Simulation summary

formula  space group  system  theory  theoretical VBM–CBM gap [eV]
Ga2Al4N3As3  Cm  +0.8% uniaxial strain along [100]  TM  0.00
AgRhTe4  P2/m  -  PBEsol+DMFT  0.00
Ga3AlBi3N  Pmm2  -  HSEsol  0.00
CaSr5O6  C2/m  -  mBEEF  4.07